First-principles data

ThPbI6 (P-31c) was studied in r²SCAN+rVV10 shifted to the HSE06 gap, where its optical absorption edge at 1 μm⁻¹ (direct transitions only) equals 3.24 eV, its calculated offset of the absorption onset above the band gap equals 0.31 eV, its optical absorption edge at 10 μm⁻¹ (direct transitions only) equals 3.29 eV, its absorption coefficient at 589 nm from direct transitions equals 0.00 per μm and its limiting efficiency of a 0.5-micrometre-thick solar cell based on the direct absorption spectrum equals 2.4 %.
Al5AgPtCa (Imm2) was studied in r2SCAN, where its stiffness matrix element C44 equals 45.0 GPa, its stiffness matrix element C55 equals 48.1 GPa and its stiffness matrix element C66 equals 49.2 GPa.
Within r²SCAN+rVV10, HoGdCs2Se4 (P-3m1) is found to have a me* (∥ ab) of 0.53 mₑ and an electron m* (∥ c) of 0.59 mₑ.
Within r2SCAN, Ta5InS8 (C2/m) is found to have a real relative permittivity (n² − k²) at 633 nm of 7.0 and an imaginary part of the dielectric function at 633 nm of 12.
MnCdCsCl6 (C2) was studied in r²SCAN+U+rVV10, where its effective mass of electrons equals 8.50 mₑ.
BaCr(PO4)2 (P-3) was studied in r²SCAN+U, where its T_ord (mean field) equals 33 K and its Curie–Weiss θ equals 32 K.
Within r2SCAN, Bi2P4O13 (C2/c) is found to have an electron m* (∥ c) of 0.87 mₑ, an electron mass parallel to the b-axis of 1.4 mₑ and an electron effective mass m* parallel to the reciprocal axis a* of 7.2 mₑ.
Within r2SCAN, Ni2MgCaGe2 (P-3m1) is found to have a ħω_p (intraband, unscreened) of 4.98 eV, a minimum unscreened ħω_p over polarizations of 2.45 eV, a lowest volume plasmon energy Ep of 15.41 eV, a −Re(ε)/Im(ε) at a wavelength of 633 nm of 0.43, a solar-weighted absorptance of an optically thick sample of 43 % and a visible light transmittance of a 10 nm film of 44 %.
Within r²SCAN+U, PbCd2NpO6 (R3) is found to have a net magnetization of 0.0 μB per atom.
IrBi6O12 (R-3) was studied in r2SCAN, where its stiffness matrix element C15 equals -6.0 GPa.
SnRh2La4 (Cc) was studied in r2SCAN, where its mean Bader effective charge QB of La equals 1.21 e, its mean Bader effective charge QB of Rh equals -1.73 e and its mean Bader effective charge QB of Sn equals -1.37 e.
Within r2SCAN, BaCu2SiSeS3 (P1) is found to have a mean Bader atomic volume of barium of 27.2 Å^3, a mean Bader atomic volume of copper of 16.4 Å^3, a mean Bader atomic volume of silicon of 6.3 Å^3, a mean Bader atomic volume of selenium of 33.0 Å^3 and a mean Bader atomic volume of sulfur of 28.1 Å^3.